{"formula": "CaNbB4", "sg": "P6/mmm, No. 191", "xc": "r2SCAN meta-GGA", "resistivity from phonons at 300 K (in the basal plane) [μΩ cm]": 16.60, "resistivity from phonons at 300 K (along c) [μΩ cm]": 38.72, "electron-phonon coupling constant λ": 0.473, "electrons' mean free path at 300 K [nm]": 7.230}
{"formula": "ZrNb2W3", "sg": "P4/mmm, No. 123", "case": "on the lattice of MoNb2W3", "xc": "TPSS", "density of states within about 0.2 eV of the Fermi level [states/eV per atom]": 0.924}
{"formula": "NaAgF2", "sg": "P63/mmc, No. 194", "xc": "DFT (PBEsol)", "median energy of the optical transitions [eV]": 8.315}
{"formula": "InGa5BSb7", "sg": "R3m", "xc": "r2SCAN meta-GGA", "lowest optical phonon at the zone centre (negative if imaginary) [cm⁻¹]": 26.89}
{"formula": "CdZn4S2Te3", "sg": "Cm", "xc": "WC", "remark": "doubtful", "hole mass (harmonic mean over directions) [m_e]": 0.199}
{"formula": "bismuth oxysulfide (Bi2O2S)", "sg": "P-3m1, No. 164", "case": "+1% biaxial strain in the (0001) plane", "xc": "DFT (PBEsol)", "calculated smallest direct gap [eV]": 1.934}
{"formula": "2H-barium nickelate", "xc": "DFT (PBEsol)", "calculated band gap [eV]": 1.04}
{"formula": "Lu4NO3", "sg": "Pm-3m", "case": "on the lattice of Sc4NO3", "xc": "HSE12s+SOC", "calculated band gap [eV]": 0.00}
{"formula": "CaZn2Al2Se6", "sg": "P1, No. 1", "xc": "PET-OMAD-S (machine-learned potential)", "formation energy [eV/atom]": -0.90}
{"formula": "NbIrNiZn", "sg": "I-4m2, No. 119", "xc": "DFT-LDA", "density of states within about 0.2 eV of the Fermi level [states/eV per atom]": 0.591, "mean Fermi velocity [10⁵ m/s]": 1.890}
{"formula": "ordered Mg0.5Cd0.5O", "sg": "R-3m, No. 166", "case": "+0.8% biaxial strain in the (0001) plane", "xc": "DFT (PBEsol)", "calculated smallest direct gap [eV]": 1.788}
{"formula": "AgCuMgSiSe4", "sg": "I-4, No. 82", "xc": "HSE06 hybrid DFT", "electron effective mass [m_e]": 0.17}